Computed values

Compound; Case; Functional; Remark; Result
sulfur impurity replacing silicon at the interface between β-phase Si3N4 and Si(111); 1.95×10¹⁴ per cm²; DFT-HSE06; "another sort of site lies lower; a lone dopant may differ; an idealized interface; this method failed its lab check"; "energy of the substitutional solute deep inside the Si region, relative to the primary interface site 0.91 eV; relative energy (Si site in the 3rd Si atomic layer vs. main interface site) 0.02 eV; relative energy (Si site in the 2nd Si atomic layer vs. main interface site) 0.00 eV; ΔE(X_N, interface) vs. main interface site -0.71 eV; relative energy of a dopant substituting for Si in bulk beta-Si3N4 (main interface site = 0) 7.77 eV"
S in place of Si at the interface of SiO2 on Si(001), graded model; 1.69×10¹⁴ per cm²; DFT-r2SCAN; "another sort of site lies lower; energies inside the oxide are probably several eV too high; a lone dopant may differ; an idealized interface; this method failed its lab check"; "energy of the substitutional solute deep inside the Si region, relative to the primary interface site 1.06 eV; energy at the substitutional site in the sixth Si atomic layer relative to the main interface site 1.07 eV; relative energy (Si site in the 3rd Si atomic layer vs. main interface site) 0.65 eV; energy on the substitutional site in the first atomic layer of Si relative to the main interface site 0.08 eV; relative energy (Si site in the 2nd Si atomic layer vs. main interface site) 0.00 eV; ΔE(X_O, interface) vs. main interface site -1.47 eV"
Br as an interstitial at the interface of Si0.75Ge0.25 on Si(110); 1.19×10¹⁴ per cm²; DFT-HSE06; "another sort of site lies lower; the alloy is an ordered stand-in"; "energy of an interstitial in bulk Si relative to the main interface site 0.09 eV; site energy w.r.t. the main interface site (substituting for Ge, 1st Si0.75Ge0.25 atomic layer) -0.10 eV; ΔE (interface interstitial minus main interface site) 0.00 eV; relative energy of an interstitial in the bulk of Si0.75Ge0.25 (main interface site as zero) -0.01 eV"
Ni substituting for Ti at the TiC(111)/4H-SiC(0001) interface; 3.05×10¹⁴ per cm²; DFT-HSE06; "a lone dopant may differ; an idealized interface; the same calculation in r2SCAN failed its lab check on Si and Ge"; "site energy w.r.t. the main interface site (substituting for Ti, 1st TiC atomic layer) 0.00 eV; ΔE (substituting for Ti in bulk TiC, relative to the main interface site) 2.09 eV"
tungsten substitution for titanium at the Ti5Si3(0001)/Si(111) interface; 1.95×10¹⁴ per cm²; DFT-r2SCAN; "the contact is strongly strained; an idealized interface; this method failed its lab check"; "energy of an interstitial in bulk Si relative to the main interface site 3.92 eV; site energy w.r.t. the main interface site (substituting for Ti, 1st Ti5Si3 atomic layer) 0.15 eV; relative energy (Ti site in the 2nd atomic layer of Ti5Si3 vs. main interface site) 0.00 eV; relative energy (substituting for Ti in atomic layer 3 of Ti5Si3, vs. main interface site) 0.29 eV; ΔE (substituting for Ti in bulk Ti5Si3, relative to the main interface site) -0.10 eV"
As in place of Si at the interface of CoSi2(110) on Si(110); 1.59×10¹⁴ per cm²; DFT-r2SCAN; "the contact is strongly strained; an idealized interface; this method failed its lab check"; "energy of the substitutional solute deep inside the Si region, relative to the primary interface site 0.56 eV; substitutional impurity energy in the fifth atomic plane of silicon, referenced to the principal interfacial site 0.49 eV; relative energy (Si site in the 3rd Si atomic layer vs. main interface site) 0.33 eV; relative energy (Si site in the 2nd Si atomic layer vs. main interface site) 0.18 eV; energy on the substitutional site in the first atomic layer of Si relative to the main interface site 0.00 eV; ΔE (substituting for Si in bulk CoSi2, relative to the main interface site) 0.71 eV"
Ga_Si at the abrupt SiO2/Si(111) interface; 1.95×10¹⁴ per cm²; DFT-HSE06; "a nearly equal site gives another shift; energies inside the insulator are largely the cost of charging the slab; an idealized interface; this method failed its lab check"; "energy of the substitutional solute deep inside the Si region, relative to the primary interface site 0.23 eV; relative energy (Si site in the 3rd Si atomic layer vs. main interface site) 0.00 eV; relative energy (Si site in the 2nd Si atomic layer vs. main interface site) 0.07 eV"
oxygen at an interfacial interstitial position in the ScSi(010)/Si(001) contact; 1.69×10¹⁴ per cm²; DFT-HSE06; "an idealized interface; the same calculation in r2SCAN failed its lab check"; "energy of an interstitial in bulk Si relative to the main interface site 1.23 eV; ΔE (interface interstitial minus main interface site) 0.00 eV; relative energy of an interstitial in the bulk of ScSi (main interface site as zero) 0.09 eV"
P in place of Ge at the interface of GaAs on Ge(001); 1.55×10¹⁴ per cm²; DFT-r2SCAN; -; "energy of the substitutional solute deep inside the Ge region, relative to the primary interface site 0.18 eV; energy change on moving the dopant from the main interface site to the Ge lattice site in the seventh atomic layer on the Ge side 0.17 eV; relative energy (Ge site in the 3rd Ge atomic layer vs. main interface site) 0.17 eV; relative energy (Ge site in the 2nd Ge atomic layer vs. main interface site) 0.00 eV; energy on the substitutional site in the first atomic layer of Ge relative to the main interface site 0.47 eV"
zinc substituted for aluminum or indium at the interface between In0.5Al0.5As and the InP(001) substrate; 1.43×10¹⁴ per cm²; DFT-HSE06; -; "ΔE (substituting for In in bulk InP, relative to the main interface site) 0.14 eV; site energy w.r.t. the main interface site (substituting for In, 1st InP atomic layer) 0.04 eV; relative energy (Al site in the 2nd atomic layer of In0.5Al0.5As vs. main interface site) 0.00 eV; ΔE (substituting for Al in bulk In0.5Al0.5As, relative to the main interface site) 0.01 eV"
Bi_Si at the 7-fold CoSi2/Si(001) interface; 1.69×10¹⁴ per cm²; DFT-r2SCAN; "the contact is strongly strained; an idealized interface; this method failed its lab check"; "energy of the substitutional solute deep inside the Si region, relative to the primary interface site 0.52 eV; energy change on moving the dopant from the main interface site to the Si lattice site in the seventh atomic layer on the Si side 0.39 eV; relative energy (Si site in the 3rd Si atomic layer vs. main interface site) 0.00 eV; relative energy (Si site in the 2nd Si atomic layer vs. main interface site) 0.25 eV; energy on the substitutional site in the first atomic layer of Si relative to the main interface site 0.50 eV; ΔE (interface interstitial minus main interface site) 0.05 eV"
Sb_Si at the SiO2/Si(001) interface, interface model with a dimer; 1.69×10¹⁴ per cm²; DFT-r2SCAN; "a nearly equal site gives another shift; energies inside the oxide are probably several eV too high; an idealized interface; this method failed its lab check"; ΔE (substituting for O in bulk SiO2, relative to the main interface site) 1.24 eV